Calculated properties

r2SCAN meta-GGA predicts that a (131) slab of C₆Ti₅W in C2/m, no. 12 has a surface energy of 1.61 J/m².
r2SCAN meta-GGA gives a (123̄2) slab of Al₃CoZr₂ in R3̄m, no. 166 a surface energy of 2.00 J/m².
r2SCAN meta-GGA predicts that a (0001) slab of CHf₂Tl MAX phase has a surface energy of 1.80 J/m².
r²SCAN+rVV10 predicts that a (210) slab of Fe₃NNi₂ in P4₁32, no. 213 has a surface energy of 2.50 J/m².
r2SCAN meta-GGA gives a (100) slab of AlNaO₈Ti₃ in Cm, no. 8 a surface energy of 1.08 J/m².
r2SCAN meta-GGA gives a (101̄0) slab of N₂Sc₃Zn in P6₃/mmc, no. 194 a surface energy of 1.21 J/m².
r2SCAN meta-GGA gives the (01-12) surface of SrMg7Zn4O12 in P3m1 a surface energy of 1.12 J/m².
r²SCAN+rVV10 predicts that a (111) slab of Au₂Sc₂Sn in P4/mbm, no. 127 has a surface energy of 1.43 J/m².
r2SCAN meta-GGA predicts that a (100) slab of clinopyroxene Ge₂InNaO₆ (remark: perhaps lowered by a distortion) has a surface energy of 1.11 J/m².
r2SCAN meta-GGA gives the (101) surface of Zr2IrGa8 in P4/mmm a surface energy of 1.06 J/m².
r2SCAN meta-GGA predicts that the (010) surface of La17TiSn6O36 in P1 has a surface energy of 0.74 J/m².
r2SCAN meta-GGA predicts that a (111̄) slab of Te₈V₅ in C2/m, no. 12 has a surface energy of 0.34 J/m².
r2SCAN meta-GGA gives a (100) slab of BeCdP₄Sn₂ in I4̄, no. 82 a surface energy of 0.84 J/m².
r2SCAN meta-GGA gives the (10-1) surface of Fe3Ga4Si in P-1 a surface energy of 1.08 J/m².
r2SCAN meta-GGA predicts that a (201̄) slab of Sc₅SiTe₅ in C2/m, no. 12 has a surface energy of 0.51 J/m².
DFT (PBEsol) predicts that the (121) surface of orthorhombic CaVO3 in Pnma has a surface energy of 1.19 J/m².
r2SCAN meta-GGA predicts that the (21-31) surface of Hf3Ru3GeAs2 in P-62m has a surface energy of 1.80 J/m².
r2SCAN meta-GGA predicts that a (100) slab of Be₃Ta₂ in Cmcm, no. 63 has a surface energy of 2.98 J/m².
r2SCAN meta-GGA predicts that a (101̄7) slab of O₁₄PbTi₃Y₄ in R3̄m, no. 166 has a surface energy of 1.16 J/m².
r²SCAN+rVV10 predicts that a (213) slab of Ag₂AsCuSe₄ in I4̄2m, no. 121 has a surface energy of 0.42 J/m².
r2SCAN meta-GGA predicts that the (21-31) surface of Er3CuGa2Al3 in P-62m has a surface energy of 1.48 J/m².
r2SCAN meta-GGA predicts that a (010) slab of GaNi₂S₃ in Cc, no. 9 has a surface energy of 0.52 J/m².
r2SCAN meta-GGA predicts that a (114) slab of Pt₄Si₄Y₃ in Immm, no. 71 has a surface energy of 1.27 J/m².
r2SCAN meta-GGA predicts that a (201) slab of AsRhTb in Pnma, no. 62 has a surface energy of 1.34 J/m².